DFT results

Calculations on the reaction SnCl(OH)(g) + e⁻ → SnCl⁺(g) + OH⁻(g) + e⁻ with PBE0-D3(BJ)//ωB97X-D3(BJ) (remark: not checked against measurements) yield a thermochemical threshold at 0 K of 9.50 eV.
With B2GP-PLYP-D3(BJ)//ωB97X-D3(BJ), we obtain for the gas-phase dissociative electron attachment e⁻ + GaMe3(CO) → GaMe2(CO)⁻ + CH3 (remark: not checked against measurements) a thermochemical threshold at 0 K of 2.12 eV.
With LAK on r²SCAN geometries, we obtain for an O atom (bonded to 1 In and 3 Zn; 3.11 Å from the defect) at interstitial H (charge -1; as a hydroxyl; nearest metals Zn at 2.5 Å, Ga at 2.6 Å, Ga at 2.6 Å, Zn at 2.7 Å and In at 3.0 Å) in a-InGaZnO4 (remark: such values missed their lab check; a learned potential made the glass; it may ionize in a larger cell; metals trap two of the electrons, and in HSE06 such forms are almost never as stable as charge +1; includes a lasting rearrangement of the glass) a C_Q (e²qQ/h) of ¹⁷O of 1.12 MHz.
Calculations on magnesium replacing silicon next to arsenic replacing silicon in quartz (SiO2) (P3_221) (charge 0, spin 1/2, about C1 symmetry, nucleus: O with 1 Si at 1.61 Å and 1 Mg at 1.87 Å, 2.57 Å from the atom with the most spin) with r²SCAN on HSE06 geometries (remark: HSE06, which gave the structure, may spread the hole too far; in a test radical the isotropic part was over 25% off the all-electron value) yield an a_iso(¹⁷O) of -55.7 MHz and an axial component of the ¹⁷O hyperfine tensor, (A∥ − A_iso)/2 of -60.5 MHz.